According to ωB97X-D3(BJ), the product complex of the gas-phase ligand exchange Co(Me-amd)2 + AlCl3 → Co(Me-amd)Cl + Al(Me-amd)Cl2 (quartet; Me-amd: N,N'-dimethylacetamidinate) has a summed atomic spin populations Σρ_spin of the reactant 1 fragment of 2.82.
According to ωB97X-D3(BJ), the product-side complex of the vapor-phase ligand exchange VCl₄ + Al(N(CH₃)₂)3 → V(N(CH₃)₂)Cl₃ + Al(N(CH₃)₂)2Cl (doublet) has a summed atomic spin populations Σρ_spin of the reactant 1 fragment of 1.17.